Computed values

- a-InGaZnO4 obtained at a quenching rate of 3 K ps⁻¹, Ga atom (bonded to 5 O; 3.92 Å from the defect) (the lower in shift of 2 such) at interstitial H (charge -1; as H on metal; nearest metals Ga at 1.7 Å, Zn at 1.9 Å, Ga at 2.4 Å, Ga at 2.6 Å and Ga at 3.2 Å): DFT (r2SCAN) (remark: not checked against measurements; a learned potential made the glass; usually not the lowest form at this charge; without the cell's charged background, about 0.2 eV higher per unit of positive charge; with the core hole its sign may differ) initial-state Ga 1s binding-energy shift (relative to its element's mean in the defect-free film) -0.49 eV, initial-state Ga 1s binding-energy shift (relative to the same atom without the defect) -0.36 eV